DFT results

When monoclinic Sc₂Pd₂Al [C2/c] is calculated with r2SCAN, the interband ε_2 at 3 eV is 9.3 and the interband ε_2 at 5 eV is 8.2.

We ran r2SCAN on Ag3Zn7Ga2 [P2/m] and found that its interband ε_2 at 3 eV is 8.6 and its interband ε_2 at 5 eV is 2.5.

We ran r2SCAN on Sr2RhCu3 [Fmmm] and found that its interband ε_2 at 0.5 eV is 38, its interband ε_2 at 0.75 eV is 29, its interband ε_2 at 1 eV is 17, its interband ε_2 at 1.25 eV is 15, its interband ε_2 at 1.5 eV is 15 and its interband ε_2 at 2 eV is 14.

When tetragonal Zr₂AuGa [P4/mmm] is calculated with r2SCAN, the interband ε_2 at 0.5 eV is 43, the interband ε_2 at 0.75 eV is 29, the interband ε_2 at 1 eV is 32, the interband ε_2 at 1.25 eV is 30, the interband ε_2 at 1.5 eV is 19 and the interband ε_2 at 2 eV is 20.

When orthorhombic Pd₆Cu₅As [Immm] is calculated with r2SCAN, the interband ε_2 at 3 eV is 11 and the interband ε_2 at 5 eV is 6.0.

We ran r2SCAN on orthorhombic Ca₃Rh₂Zn₉ [Immm] and found that its interband ε_2 at 3 eV is 8.2 and its interband ε_2 at 5 eV is 4.4.

We ran r2SCAN on tetragonal Ti₃PdZn₂ [P4mm] and found that its interband ε_2 at 0.5 eV is 43, its interband ε_2 at 0.75 eV is 33, its interband ε_2 at 1 eV is 36, its interband ε_2 at 1.25 eV is 31, its interband ε_2 at 1.5 eV is 27 and its interband ε_2 at 2 eV is 26.

We ran r2SCAN on monoclinic LaNi₉Si₃ [C2/m] and found that its interband ε_2 at 3 eV is 11 and its interband ε_2 at 5 eV is 7.8.

We ran r2SCAN on La2WC2 [P42/mnm] and found that its interband ε_2 at 3 eV is 12 and its interband ε_2 at 5 eV is 9.7.

When cubic Y₂AgGa [Fm3̄m] is calculated with r2SCAN, the interband ε_2 at 3 eV is 12 and the interband ε_2 at 5 eV is 4.6.

When CrMnCo2 [P4/mmm] is calculated with r2SCAN, the interband ε_2 at 3 eV is 18 and the interband ε_2 at 5 eV is 7.1.

When orthorhombic YAu₃ [Pmmn] is calculated with r2SCAN, the interband ε_2 at 0.5 eV is 71, the interband ε_2 at 0.75 eV is 72, the interband ε_2 at 1 eV is 43, the interband ε_2 at 1.25 eV is 26, the interband ε_2 at 1.5 eV is 19 and the interband ε_2 at 2 eV is 15.

When tetragonal MnFe₈ [I4/mmm] is calculated with r2SCAN, the interband ε_2 at 0.5 eV is 67, the interband ε_2 at 0.75 eV is 57, the interband ε_2 at 1 eV is 44, the interband ε_2 at 1.25 eV is 33, the interband ε_2 at 1.5 eV is 30 and the interband ε_2 at 2 eV is 26.

When rhombohedral La₃Ni₇Au₂ [R3̄m] is calculated with r2SCAN, the interband ε_2 at 0.5 eV is 80, the interband ε_2 at 0.75 eV is 48, the interband ε_2 at 1 eV is 46, the interband ε_2 at 1.25 eV is 39, the interband ε_2 at 1.5 eV is 30 and the interband ε_2 at 2 eV is 22.

We ran r2SCAN on monoclinic Ca₂Ag₃Au [Cm] and found that its interband ε_2 at 3 eV is 3.9 and its interband ε_2 at 5 eV is 4.4.

When LiMnH3 [Pmmn] is calculated with r2SCAN, the interband ε_2 at 0.5 eV is 13, the interband ε_2 at 0.75 eV is 13, the interband ε_2 at 1 eV is 12, the interband ε_2 at 1.25 eV is 9.9, the interband ε_2 at 1.5 eV is 8.1 and the interband ε_2 at 2 eV is 6.0.